With HSE06, we obtain for AgAl3P2Te2 (P-4m2) a lattice parameter a of 4.049 angstrom, a c-axis length of 12.30 angstrom, a volumetric mass density of 4.167 g/cc, an average nearest-neighbor distance ⟨d_NN⟩ of 2.503 angstrom and a mean bond length at the P site for 4-fold coordination of 2.410 angstrom. Calculations on a silver-on-gold substitution (site 3 of 3) in Ca2Au4Zn3Ga (C222, #21) (1 in 12) with r2SCAN yield a lattice parameter a of 5.993 angstrom, a unit cell dimension b of 5.981 angstrom, a c-axis length of 11.17 angstrom, a doped-site bond distance d_avg, averaged over the 5 nearest neighbours of 2.617 angstrom and a relative change in volume per atom of -0.090 %. With r2SCAN, we obtain for Sn3Si5 (Pm, #6) a lattice parameter a of 5.877 angstrom, a unit cell dimension b of 4.143 angstrom and a c-axis length of 8.272 angstrom. With r2SCAN, we obtain for F substituting for O (site 1 of 7) in ThTa2O7 (C2/m) (1 in 28) a lattice parameter a of 15.48 angstrom, a unit cell dimension b of 3.914 angstrom, a c-axis length of 8.366 angstrom, a doped-site bond distance d_avg, averaged over the 2 nearest neighbours of 2.053 angstrom and a relative change in volume per atom of 0.883 %. Calculations on a silicon-on-antimony substitution (site 1 of 2) in B5P2AsSb2 (Imm2, #44) (1 in 10) with r2SCAN yield a lattice parameter a of 3.415 angstrom, a unit cell dimension b of 3.412 angstrom, a c-axis length of 24.44 angstrom, a doped-site bond distance d_avg, averaged over the 4 nearest neighbours of 2.043 angstrom and a relative change in volume per atom of -1.495 %. Calculations on P substituting for As (site 1 of 3) in ScAs3S6 (P21/m) (1 in 12) with r2SCAN+D3(BJ) yield a lattice parameter a of 10.94 angstrom, a unit cell dimension b of 3.515 angstrom, a c-axis length of 11.38 angstrom, a doped-site bond distance d_avg, averaged over the 3 nearest neighbours of 2.181 angstrom and a relative change in volume per atom of 0.326 %. Calculations on BaPt2As2 (I4/mmm, #139) with r2SCAN yield a lattice parameter a of 4.717 angstrom and a c-axis length of 9.821 angstrom. Calculations on Pt3NiCuAl3 (R3) with r2SCAN yield a lattice parameter a of 6.760 angstrom and a c-axis length of 8.388 angstrom. With r2SCAN, we obtain for ScNiAl5 (P4/mmm, #123) a lattice parameter a of 4.115 angstrom, a c-axis length of 6.630 angstrom, a volumetric mass density of 3.529 g/cc, an average nearest-neighbor distance ⟨d_NN⟩ of 2.564 angstrom and a mean bond length at the Sc site for 12-fold coordination of 2.882 angstrom. With r2SCAN, we obtain for a gallium-on-cadmium substitution (site 1 of 8) in Cd4S3Se (R3m, #160) (1 in 24) a lattice parameter a of 4.200 angstrom, a c-axis length of 82.15 angstrom, a doped-site bond distance d_avg, averaged over the 4 nearest neighbours of 2.353 angstrom and a relative change in volume per atom of -0.248 %. With r2SCAN, we obtain for Si substituting for Sn (site 2 of 2) in AgSn2Sb3 (Cc) (1 in 12) a lattice parameter a of 7.876 angstrom, a unit cell dimension b of 13.74 angstrom, a c-axis length of 7.884 angstrom, a doped-site bond distance d_avg, averaged over the 4 nearest neighbours of 2.637 angstrom and a relative change in volume per atom of -1.526 %. Calculations on an yttrium-on-rhodium substitution in A15 Cr3Rh (Pm-3n, #223) (12.5% Y) with r2SCAN yield a lattice parameter a of 4.646 angstrom and a doped-site bond distance d_avg, averaged over the 12 nearest neighbours of 2.762 angstrom. Calculations on an arsenic-on-silicon substitution in Ba3SiI2 (Fddd, #70) (1 in 4) with r2SCAN yield a lattice parameter a of 10.09 angstrom, a unit cell dimension b of 14.09 angstrom, a c-axis length of 29.56 angstrom, a doped-site bond distance d_avg, averaged over the 6 nearest neighbours of 3.281 angstrom and a relative change in volume per atom of -1.830 %. With r2SCAN, we obtain for W4C3Si (P63/mmc) a lattice parameter a of 3.082 angstrom and a c-axis length of 22.51 angstrom. With r2SCAN, we obtain for MnRh3Zn4 (P4/mmm, #123) a lattice parameter a of 3.062 angstrom and a c-axis length of 11.56 angstrom. With PBEsol, we obtain for Pt2Si (P31m, #157) a lattice parameter a of 6.483 angstrom and a c-axis length of 3.553 angstrom.